Calculated properties

With MACE-MPA-0 (machine-learned potential), we obtain for SrBr2 (Fm-3m) (on the lattice of SrCl2) a Voigt–Reuss–Hill shear modulus of 17.93 GPa, a Young's modulus E in the Hill approximation of 49.39 GPa, a C11 of 119.4 GPa, a C12 of 40.74 GPa, a C44 of 9.94 GPa and a ν_VRH of 0.377. With HSE06@PBE, we obtain for Cd2Hg2Cl3I5 (Pmm2) a calculated band gap of 2.11 eV.